Ag8In2Sn in C2/m, no. 12 by DFT-r2SCAN => number of electrons in occupied 4d states per Ag atom 9.8, centroid of the occupied Ag 4d PDOS (EF = 0) -5.15 eV, number of electrons in occupied 5s states per In atom 1.3, centroid of the occupied In 5s PDOS (EF = 0) -5.95 eV, number of electrons in occupied 5p states per In atom 2.5, centroid of the occupied In 5p PDOS (EF = 0) -3.45 eV
La2Pt2In in P4/mbm, no. 127 by DFT-r2SCAN => number of electrons in occupied 5s states per In atom 1.2, centroid of the occupied In 5s PDOS (EF = 0) -5.40 eV, number of electrons in occupied 5p states per In atom 2.0, centroid of the occupied In 5p PDOS (EF = 0) -2.10 eV
BaMgInSn2 in I-4m2, no. 119 by DFT-r2SCAN => number of electrons in occupied 5s states per Sn atom 1.6, centroid of the occupied Sn 5s PDOS (EF = 0) -7.25 eV, number of electrons in occupied 5p states per Sn atom 3.4, centroid of the occupied Sn 5p PDOS (EF = 0) -2.43 eV
LaY2Ag in P4/mmm, no. 123 by DFT-r2SCAN => number of electrons in occupied 5d states per La atom 2.5, centroid of the occupied La 5d PDOS (EF = 0) -0.95 eV, number of electrons in occupied 4f states per La atom 0.1, centroid of the occupied La 4f PDOS (EF = 0) -0.58 eV, number of electrons in occupied 4d states per Y atom 2.0, centroid of the occupied Y 4d PDOS (EF = 0) -1.25 eV
CoSnS in Pmn21, no. 31 by DFT-r2SCAN => number of electrons in occupied 3d states per Co atom 7.9, centroid of the occupied Co 3d PDOS (EF = 0) -1.74 eV, number of electrons in occupied 5s states per Sn atom 1.5, centroid of the occupied Sn 5s PDOS (EF = 0) -7.12 eV, number of electrons in occupied 5p states per Sn atom 2.4, centroid of the occupied Sn 5p PDOS (EF = 0) -3.57 eV
C20H32Cl2CuN4O12 in P-1, no. 2 by r2SCAN+rVV10 => number of electrons in occupied 2p states per C atom 2.6, occupied C 2p band center relative to the valence band maximum -5.44 eV, number of electrons in occupied 2p states per O atom 4.9, occupied O 2p band center relative to the valence band maximum -4.41 eV, number of electrons in occupied 3p states per Cl atom 5.7, occupied Cl 3p band center relative to the valence band maximum -1.82 eV
Ca2Al(OH)6I·2H2O in P1, no. 1 by r2SCAN+rVV10 => number of electrons in occupied 3p states per Al atom 0.7, occupied Al 3p band center relative to the valence band maximum -4.13 eV, number of electrons in occupied 2p states per O atom 5.1, occupied O 2p band center relative to the valence band maximum -2.68 eV, number of electrons in occupied 1s states per H atom 0.4, occupied H 1s band center relative to the valence band maximum -5.95 eV
La2Bi7O14 in P1, no. 1 by DFT-r2SCAN => number of electrons in occupied 5d states per La atom 1.1, occupied La 5d band center relative to the valence band maximum -2.94 eV, number of electrons in occupied 4f states per La atom 0.2, occupied La 4f band center relative to the valence band maximum -1.95 eV, number of electrons in occupied 6s states per Bi atom 1.6, occupied Bi 6s band center relative to the valence band maximum -8.45 eV
Ta2Rh2GaSb in I-42d, no. 122 by DFT-r2SCAN => number of electrons in occupied 5d states per Ta atom 3.8, occupied Ta 5d band center relative to the valence band maximum -2.15 eV, number of electrons in occupied 4d states per Rh atom 8.2, occupied Rh 4d band center relative to the valence band maximum -3.19 eV, number of electrons in occupied 4s states per Ga atom 1.2, occupied Ga 4s band center relative to the valence band maximum -6.40 eV
CaLa2Ag2Al7 in R-3m, no. 166 by DFT-r2SCAN => number of electrons in occupied 5d states per La atom 2.4, centroid of the occupied La 5d PDOS (EF = 0) -1.99 eV, number of electrons in occupied 4f states per La atom 0.2, centroid of the occupied La 4f PDOS (EF = 0) -1.31 eV, number of electrons in occupied 4d states per Ag atom 9.8, centroid of the occupied Ag 4d PDOS (EF = 0) -5.62 eV
Au4SnSb3 in Imm2, no. 44 by DFT-r2SCAN => number of electrons in occupied 5d states per Au atom 9.6, centroid of the occupied Au 5d PDOS (EF = 0) -5.14 eV, number of electrons in occupied 5s states per Sn atom 1.8, centroid of the occupied Sn 5s PDOS (EF = 0) -7.06 eV, number of electrons in occupied 5p states per Sn atom 2.5, centroid of the occupied Sn 5p PDOS (EF = 0) -3.65 eV
LiSrLa7Co2O16 in P1, no. 1 by r2SCAN+U => number of electrons in occupied 2p states per O atom 4.8, occupied O 2p band center relative to the valence band maximum -1.97 eV
FeNi9Ge2 in P4/mmm, no. 123 by DFT-r2SCAN => number of electrons in occupied 4p states per Ge atom 3.1, centroid of the occupied Ge 4p PDOS (EF = 0) -4.98 eV
BaAg2Al3 in C2/m, no. 12 by DFT-r2SCAN => number of electrons in occupied 5p states per Ba atom 6.0, centroid of the occupied Ba 5p PDOS (EF = 0) -13.81 eV, number of electrons in occupied 4d states per Ag atom 9.8, centroid of the occupied Ag 4d PDOS (EF = 0) -5.66 eV, number of electrons in occupied 3p states per Al atom 2.4, centroid of the occupied Al 3p PDOS (EF = 0) -3.31 eV
ZrTi2TaN4 in P2/m, no. 10 by DFT-r2SCAN => number of electrons in occupied 2p states per N atom 4.2, centroid of the occupied N 2p PDOS (EF = 0) -5.83 eV
C6H4Br2 in P21/c, no. 14 by r2SCAN+rVV10 => number of electrons in occupied 2p states per C atom 3.1, number of electrons in occupied 1s states per H atom 0.7, occupied H 1s band center relative to the valence band maximum -5.71 eV, number of electrons in occupied 4p states per Br atom 5.1, occupied Br 4p band center relative to the valence band maximum -2.26 eV
Ac2AgIn3 in Cm, no. 8 by DFT-r2SCAN => number of electrons in occupied 5s states per In atom 1.1, centroid of the occupied In 5s PDOS (EF = 0) -5.89 eV, number of electrons in occupied 5p states per In atom 2.2, centroid of the occupied In 5p PDOS (EF = 0) -2.48 eV
BaAg2Al6 in P4/mmm, no. 123 by DFT-r2SCAN => number of electrons in occupied 5p states per Ba atom 6.0, centroid of the occupied Ba 5p PDOS (EF = 0) -13.50 eV, number of electrons in occupied 4d states per Ag atom 9.7, centroid of the occupied Ag 4d PDOS (EF = 0) -5.53 eV, number of electrons in occupied 3p states per Al atom 2.2, centroid of the occupied Al 3p PDOS (EF = 0) -3.86 eV
Mn2Fe(PO4)3 in C2/c, no. 15 by r2SCAN+U => number of electrons in occupied 2p states per O atom 5.1, occupied O 2p band center relative to the valence band maximum -3.88 eV
double perovskite Ba2YbNbO6 by DFT-r2SCAN => number of electrons in occupied 4d states per Nb atom 2.6, occupied Nb 4d band center relative to the valence band maximum -3.85 eV, number of electrons in occupied 2p states per O atom 5.1, occupied O 2p band center relative to the valence band maximum -2.32 eV
AgCuGeF6 in P-31c, no. 163 by DFT-r2SCAN => number of electrons in occupied 4p states per Ge atom 0.7, centroid of the occupied Ge 4p PDOS (EF = 0) -8.94 eV, number of electrons in occupied 2p states per F atom 5.6, centroid of the occupied F 2p PDOS (EF = 0) -6.97 eV
VRuIrPt in Pmmm, no. 47 by DFT-r2SCAN => number of electrons in occupied 5d states per Pt atom 8.7, centroid of the occupied Pt 5d PDOS (EF = 0) -4.62 eV
Y8SiBi5 in I-4 by r2SCAN+rVV10 => number of electrons in occupied 6p states per Bi atom 3.8, centroid of the occupied Bi 6p PDOS (EF = 0) -3.03 eV
Ir4SnSi3 in Pm, no. 6 by DFT-r2SCAN => number of electrons in occupied 5d states per Ir atom 8.1, centroid of the occupied Ir 5d PDOS (EF = 0) -3.11 eV, number of electrons in occupied 5s states per Sn atom 1.3, centroid of the occupied Sn 5s PDOS (EF = 0) -8.16 eV, number of electrons in occupied 5p states per Sn atom 2.6, centroid of the occupied Sn 5p PDOS (EF = 0) -4.12 eV